DFT results

formula  symmetry  measured  functional  remark  ΔHf [eV per atom]
BaAl2Si2O8  P-3  BaAl2Si2O8 (phase not stated): formation enthalpy -4222.1 kJ/mol (298 K)  r2SCAN  -  -3.32
RbPtH2  Cmcm, #63  -  HSE06  -  -0.36
AlSnCu  Ima2  -  r2SCAN  -  0.06
In6ZnGeN8  P-42m  -  vdW-DF-C09  doubtful: it includes the strain energy of another functional's geometry  -0.19